Simulation summary

Calculations on ZnCdAs2O7 [Cc] with PBEsol+U (remark: doubtful: it includes the strain energy of another functional's geometry) yield an energy of mixing from Zn2As2O7 and Cd2As2O7 in the C2/c structure of 13.95 meV/atom.